Simulation summary

the Nb-Mo-Al-Sn compound Nb$_3$Mo$_3$AlSn in R3 was studied in r2SCAN, where its perceptual lightness L* equals 80, its CIELAB red-green coordinate a* equals 1, its CIELAB b* equals -2 and its chroma C* equals 2.

Within r2SCAN, the Sc-Nb compound ScNb$_5$ in Cmmm is found to have a perceptual lightness L* of 80, a CIELAB red-green coordinate a* of 5, a CIELAB b* of 6 and a chroma C* of 8.